According to HSE06, S-decorated O vacancy near the interface of amorphous HfO2 on amorphous SiO2 (a-HfO2 side of interface 1, d = 1.2 Å) (remark: one site in one model; the passivant doesn't stay bonded at the defect; the defect moves or rebonds away from this site; includes a wider rearrangement of the stack; an unsure charge correction; this method missed its lab check) has a transition level above valence band of amorphous HfO2 (+6/+4) of 1.81 eV.